Computed values

At the GGA-PBEsol level, orthorhombic In2AlGa2P3S3 (space group Pmm2) shows a formation energy of -0.48 eV per atom.

At the r²SCAN level, tetragonal Ba2Sr4TiO8 (space group I4/mmm) shows a formation energy of -3.02 eV per atom.